formula	system	method	remark	result
fluorinated monoclinic HfO₂(-111) surface with 18.3 F atoms per nm²	one impact of a neutral 25 eV F atom, incident along the normal, on a line that passes 1.14 Å from F 1.0 Å above the top and 1.30 Å from Hf 0.5 Å below the top, slab at 0 K, at the moment of the greatest force on the projectile	PBEsol on r²SCAN geometries	not checked against measurements; one trajectory, not a mean	potential energy change ΔE_pot from the resting slab and far-off projectile 10.45 eV
interstitial H in amorphous InGaZnO4	charge -1, as a hydroxyl whose O is bonded to Zn at 2.02 Å, Zn at 2.14 Å, In at 2.40 Å, with the next O 1.69 Å from H	DFT-r2SCAN	a learned potential made the glass; this method's wavenumbers just missed their lab check	harmonic O–H bond-stretching wavenumber 3225 1/cm; O–H distance 0.989 Å; Bader charge of the hydrogen atom 0.60 e
methylated amorphous SiO2 (a model of SiOCH), with 2.8 Si-CH3 and 1.4 OH per nm²	(dimethylamino)dimethyl(octyl)silane adsorbed, 2.90 nm² cell	transition-state theory on HSE06-D3(BJ)//r²SCAN+rVV10	not checked against measurements; one patch of a glass that a learned potential made; the slab may have a lower form	Arrhenius parameter Ea of molecular desorption at 250 °C 1.11 eV; log10(k_des/s⁻¹) for molecular desorption at 150 °C 7.7; log10(k_des/s⁻¹) for molecular desorption at 250 °C 10.2; log10(k_des/s⁻¹) for molecular desorption at 350 °C 11.9; log10(k_des/s⁻¹) for molecular desorption at 450 °C 13.2
the reaction RuHOF3* + H* → RuOF3* + H2* on Ru(0001)	-	RPBE//rev-vdW-DF2	this method puts whole depositions too far uphill	reaction energy relative to isolated adsorbed species, without coadsorbate interactions 0.13 eV